First-principles data

r²SCAN predicts that an O atom (neighbours Ga at 1.95 Å (which has 5 O), Ga at 2.11 Å (4 O), In at 2.15 Å (5 O), In at 2.22 Å (5 O); 2.49 Å from the defect) at an O vacancy holding two H (charge 0; as two H on metals; the missing O was bonded to 3 In and 1 Ga; nearest metals Ga at 1.9 Å, In at 2.2 Å, In at 2.3 Å, In at 2.5 Å and In at 3.4 Å) in amorphous In-Ga-O with In:Ga = 2:1 (remark: such values missed their lab check; a learned potential made the glass; the sign means little, as η is near 1) has a C_Q(¹⁷O) of -1.59 MHz and a quadrupole asymmetry parameter η of 0.97.